DFT results

At the GGA-PBE level, a slab model of the (110) surface of HfC (slab thickness of about 14 Å) shows a work function of 3.5 eV.

According to GGA-PBE, the (112̄0) surface plane of TaNb₂P₃ (P6̄m2) (8.3 Å thick film) has a work function of 4.1 eV.

According to GGA-PBEsol, the (112̄0) surface plane of In₃AsSb₂ (P3̄m1) (8.2 Å thick film) has a work function of 4.6 eV.

According to GGA-PBEsol, the (0 0 1) surface plane of TiW₂ (Fmmm) (13.3 Å thick film) has a work function of 5.1 eV.

At the PBE+D3(BJ) level, a slab model of the (0001) surface of LaAl₃ (thickness ≈ 9 Å, In substituted for the outermost Al) shows a work function of 3.7 eV.

According to GGA-PBE, the (0 0 1) surface plane of fcc Ni (5.3 Å thick film) has a work function of 4.9 eV. Measurements on the (001) surface of Ni (Fm-3m) find a work function of 5.22 eV ((001) face).

At the GGA-PBEsol level, the (1 1 0) surface plane of half-Heusler ScPdSb (F4̄3m) (6.7 Å thick film) (remark: doubtful) shows a work function of 4.0 eV.

According to r²SCAN, the (112̄0) surface plane of PtAgCu₃ (R3m) (5.5 Å thick film) has a work function of 4.4 eV.

According to GGA-PBE, a slab model of the (0001) surface of ordered In₀.₂₅Al₀.₇₅ (thickness ≈ 8 Å, Cd substituted for the outermost In) (remark: doubtful) has a work function of 3.9 eV.

According to r²SCAN, the (110) surface of Heusler Co2MnSi (Fm-3m) (7.9 Å film) has a work function of 4.6 eV.

At the GGA-PBEsol level, the (11-20) surface of FeCoSi4 (R-3m) (3.8 Å film) (remark: doubtful) shows a work function of 4.8 eV.

According to GGA-PBEsol, the (101̄0) surface plane of Fe2P-type Pd₂Si (5.6 Å thick film) has a work function of 4.8 eV. In experiments on Pd2Si (P-62m), the work function is 5.1 eV (approximate mid-value of reported values).

According to GGA-PBEsol, the (110) surface of HfTaB2 (P4/mmm) (7.0 Å film) has a work function of 5.0 eV.

According to GGA-PBEsol, the (101̄0) surface plane of HfNbC₂ (R3̄m) (5.5 Å thick film) has a work function of 4.1 eV.

At the DFT-LDA level, the (0 0 1) surface plane of CrB-type ZrSi (9.4 Å thick film) shows a work function of 3.8 eV.

At the optB86b-vdW level, the (11-20) surface of PdZnAl4 (R-3m) (8.3 Å film) shows a work function of 4.6 eV.

At the r²SCAN level, the (0 0 1) surface plane of FeB-type LaSi (11.9 Å thick film) shows a work function of 3.2 eV.

According to AM05, the (110) surface of LiAlF4 (P-43m) (11.7 Å film) (remark: doubtful) has a work function of 9.7 eV.

According to GGA-PBEsol, the (0 0 1) surface plane of Fe₂CoNi (Cmcm) (4.0 Å thick film) has a work function of 4.9 eV.

According to GGA-PBE, a slab model of the (101) surface of CoSn₂ (thickness ≈ 8 Å, Bi substituted for the outermost Sn) has a work function of 4.0 eV.

According to GGA-PBEsol, a neutral missing Pd atom (VPd) in a sheet of PdTa₂Se₅ (periodic cell with 32 atoms) has a work function of 5.2 eV.

At the rSCAN level, a 2D slab of VSe₂ shows a work function of 5.2 eV.

At the PW91 level, the (1 0 0) surface plane of Cu₂NiSn (Pmmn) (8.6 Å thick film) shows a work function of 4.5 eV.

At the GGA-PBEsol level, a (111) film of Cu (about 8 Å thick, with Pd for the outermost Cu) (remark: doubtful) shows a work function of 5.2 eV.